- K₂YbMgBi₂ (P4̄m2): r2SCAN+rVV10 vibrational Helmholtz free energy at 50 K 17 meV per atom, vibrational Helmholtz free energy at 100 K 8 meV per atom, vibrational Helmholtz free energy at 200 K -23 meV per atom, vibrational Helmholtz free energy at 298 K -66 meV per atom, vibrational Helmholtz free energy at 600 K -243 meV per atom, vibrational Helmholtz free energy at 1000 K -538 meV per atom
- Zn2TiO4 (Fd-3m): DFT-r2SCAN vibrational Helmholtz free energy at 50 K 63 meV per atom, vibrational Helmholtz free energy at 100 K 62 meV per atom, vibrational Helmholtz free energy at 200 K 53 meV per atom, vibrational Helmholtz free energy at 298 K 36 meV per atom, vibrational Helmholtz free energy at 600 K -52 meV per atom, vibrational Helmholtz free energy at 1000 K -224 meV per atom